- hexagonal MoSe2(0001)/orthorhombic LaGaO3(110) interface: r2SCAN+rVV10 with HSE06 band edges valence band discontinuity ΔEv (positive if higher in MoSe2) 1.87 eV, conduction band discontinuity ΔEc (positive if higher in MoSe2) -2.24 eV
- rhombohedral HgIn(11-20) on a trigonal CaI2(0001) substrate: r2SCAN+rVV10 shortest interfacial contact distance 3.48 Å, interfacial dipole energy 0.38 eV
- Sc3Si5 contact on SiGe(110): r²SCAN interface energy E_int 0.89 J m-2
- Cr3Ga on GaN(0001): r²SCAN interface energy E_int 2.21 J m-2